Simulation summary

crystal & space group & system & functional & hole mass (harmonic mean over directions) [m_e] \\
\hline
trigonal HfSn$_{2}$SSe$_{5}$ & P3m1 & -0.75% uniaxial strain along [1-100] & vdW-DF & 0.526 \\